DFT results

r²SCAN+rVV10 gives the band of the O-H stretch of OH bonded to Hf (the lower in wavenumber of 2 such; one mode per cell) at the reacting site after the step Hf-O-H* + SiCl4 → Hf-O-SiCl3* + HCl (earlier: HfCl4 binds at O-H and loses Cl as HCl, then H2O replaces the grafted group's Cl with OH, releasing HCl (three times)) on OH-terminated α-cristobalite SiO2(101) with 4.9 single Si-OH groups per nm² (1.6 nm² per periodic cell) (remark: the product may have lower forms) a mean length of the bonds involved in the stretch of 0.962 Å and a longitudinal Cartesian force constant between the bonded atoms of 49.8 eV/Å².
GGA-PBEsol gives the band of the N-H stretch of hydrogen-bonded NH bonded to two Si (the higher in wavenumber of 2 such; one mode per cell) at the reacting site after the step N-H* + SiMe3Cl → N-SiMe2Cl* + CH4 on β-Si3N4(0001) with 6.0 NH2/nm² and 6.0 NH/nm² (1.5 nm² per periodic cell) (remark: the product may have lower forms) a mean length of the bonds involved in the stretch of 1.044 Å.
rev-vdW-DF2 gives the band of the symmetric Sn-H stretch of SnH3 bonded to Si (one mode per cell) at the reacting site after the step SnH4(g) → SnH3* + H* (at an adatom and the nearest rest atom (bare Si and bare Si)) on clean Si(111)-2×2 with adatoms (1.5 nm² per periodic cell) (remark: the product may have lower forms) a mean length of the bonds involved in the stretch of 1.727 Å.
rev-vdW-DF2 gives the band of the O-H stretch of OH bonded to three Al (7 modes per cell) on chlorinated α-Al2O3(0001), with 5.1 terminal Cl and 5.1 bridging OH per nm² (1.4 nm² per periodic cell) a mean length of the bonds involved in the stretch of 0.985 Å.